First-principles data

Task: estimate the GGA-PBEsol result for Gd6TeO12 (R-3).
Answer: effective mass of electrons 1.09 m_0

Q: What does r²SCAN give for trigonal CaInFeF6 (No. 156)?
A: The total magnetic moment per atom is 0.56 Bohr magnetons per atom.

Task: estimate the r2SCAN+D3(BJ)-ATM result for rhombohedral InGa2AlO6 (No. 148) (+1.5% biaxial strain parallel to (0001)).
Answer: volume per atom 10.7 Å^3/atom

Task: estimate the GFN1-xTB (tight binding) result for tetragonal Ga2AlP3 (No. 119) (-0.75% biaxial strain parallel to (001)).
Answer: volume per atom 21.9 Å^3/atom

Task: estimate the HSE result for Ti2Zn (P63/mmc) (remark: doubtful: a missing or small moment may come from starting with too little spin, or none).
Answer: elastic constant C33 233.7 GPa and elastic constant C44 63.00 GPa

Q: What does LDA give for SrCa2I6 (P-6)?
A: The volume per atom is 32.7 Å^3/atom.

Q: What does MACE-MPA-0 (machine-learned potential) give for tetragonal RhPdNi2Ge2 (No. 99)?
A: The volume per atom is 13.6 Å^3/atom.

Task: estimate the MACE-MPA-0 (machine-learned potential) result for hexagonal ZrAgAl (No. 187) (-0.75% [0001] uniaxial strain).
Answer: volume per atom 18.8 Å^3/atom

Task: estimate the HSE result for tetragonal La2Mn2O3Te2 (No. 139) ((100) plane strained biaxially by -2.4%, remaining dimensions unchanged).
Answer: calculated band gap 2.08 eV

Task: estimate the r²SCAN result for BaIrGe2 (R-3m) (remark: without LO-TO splitting).
Answer: maximum zone-center phonon frequency (no LO-TO splitting) 191 cm⁻¹

Task: estimate the GGA-PBEsol result for monoclinic Sn2SiGe3 (No. 8) (remark: without LO-TO splitting).
Answer: maximum zone-center phonon frequency (no LO-TO splitting) 370 cm⁻¹

Q: What does r²SCAN give for ZnIn2SnN4 (I-4) (remark: doubtful: the gap is so narrow that the bands may be crossed or inverted)?
A: The calculated band gap is 0.09 eV.